## InAlPAs in R3m, +2% biaxial strain in the (0001) plane
PET-OMAD-S+D3(BJ) (machine-learned potential) results
remark: without LO-TO splitting
ω_max(Γ): 371 1/cm

## ScH₂F in P4/mmm
AM05 results
remark: without LO-TO splitting
ω_max(Γ): 1436 1/cm